First-principles data

Within EAM (force field), Zr8Co2NiPd (P422) is found to have a bulk modulus K of 127 GPa.
ZrTiRuN3 (P312) was studied in PBEsol, where its bulk modulus K equals 289 GPa.
Within PBEsol, BeP₂Si (I4̄2d) is found to have a bulk modulus K of 98 GPa.
Within PBEsol, Ge₄Mo₃Si₂ (C222) is found to have a bulk modulus K of 193 GPa.